First-principles data

* RuMo2IrSi8 (Cmmm): DFT-r2SCAN (remark: doubtful: it includes the strain energy of another functional's geometry) enthalpy of mixing ΔH_mix from the Cmmm end members RuMo₃Si₈ and RuIr₃Si₈ 29.18 meV atom⁻¹